Formula & Case & Functional & Remark & Initial-state O 1s XPS shift (std. dev. over atoms) [eV] & Most negative deviation of the initial-state oxygen 1s binding energy from its mean [eV] & max. initial-state O 1s BE shift (vs. the mean of these O atoms) [eV] \\
\hline
amorphous In-Zn-O with In:Zn = 5:1 & 102 O atoms, melt-quench model no. 3, without defects & DFT-r2SCAN & not checked against measurements; a learned potential made the glass & 0.34 & -0.94 & 0.75 \\
amorphous In-Zn-O with In:Zn = 1:3 & 81 O atoms, melt-quench model no. 5, without defects & DFT-r2SCAN & not checked against measurements; a learned potential made the glass & 0.25 & -0.52 & 0.92 \\